Calculated properties

## trigonal AuMgBi (No. 156)
GGA-PBEsol results
density of states N(E) averaged over approximately E_F ± 0.2 eV: 0.380 states/eV per atom
mean Fermi speed: 8.350 10⁵ m/s
Voigt–Reuss–Hill shear modulus: 8.21 GPa
E_VRH: 23.29 GPa
C11: 80.26 GPa
C12: 35.71 GPa

## orthorhombic Mn2SiSe4 (No. 65)
GGA-PBEsol results
volume per atom: 19.8 Å³ per atom

## Rh3Cu6InSn2 (C2/m)
PET-OMat-S (machine-learned potential) results
volume per atom: 14.6 Å³ per atom

## Ge (P43212)
GGA-PBEsol results
remark: doubtful
average high-frequency dielectric constant: 37.24
mean long-wavelength refractive index: 6.103
experimental value: Ge (Fd-3m): electronic permittivity = 16 (square of refractive index); Ge (diamond, Fd-3m): refractive index = 4 (298 K)

## tetragonal Ni2Sn (No. 129)
GGA-PBEsol results
ρ(300 K): 8.6 micro-ohm cm

## orthorhombic Ti3CoIr2Al6 (No. 65), at 15 GPa
OFR2 results
computed E_g: 0.00 eV

## LuCuO2 (P63/mmc), -1.5% biaxial strain in the (10-10) plane, other dimensions held
GGA-PBEsol results
strain energy: 7.532 meV atom⁻¹
half-trace of the in-plane stress tensor (compression negative): -5.819 GPa

## V2Cu3 (I4/mmm)
GGA-PBEsol results
remark: without LO-TO splitting
ω_max(Γ): 277 cm⁻¹

## LuAlO3 (Imma)
rev-vdW-DF2 results
volume per atom: 10.1 Å³ per atom

## monoclinic Ca4Mg2SbAsBi2 (No. 8)
r²SCAN results
formation energy: -1.02 eV atom⁻¹

## tetragonal Mg5SeTe4 (No. 119), in the unit cell of Mg5STe4
r²SCAN results
static ε_r: 7.1

## rhombohedral Na2LiInBr6 (No. 146)
GGA-PBEsol results
remark: doubtful
hole conductivity effective mass (directional harmonic mean): 1.518 m0

## rhombohedral Sb, (11-20)-plane biaxial strain: +1%, cell clamped out of plane
PBEsol+SOC results
strain energy: 1.835 meV atom⁻¹
half-trace of the in-plane stress tensor (compression negative): 0.963 GPa

## orthorhombic LaYRhGe (No. 38)
HSE results
compression modulus: 79 GPa

## BaPtSn (P-6m2)
WC results
lowest optical phonon frequency at Γ (imaginary shown as negative): 67.38 cm⁻¹

## cubic Zr6AgIn (No. 200)
HSE results
computed E_g: 0.00 eV